Computed values

Q: What does PBEsol give for TlGaO2 in Ima2?
A: The formation energy is -1.46 eV/atom.

Task: estimate the rVV10 result for C4H8N3O4As in P1 (at 1 GPa).
Answer: volume 9.3 Å³/atom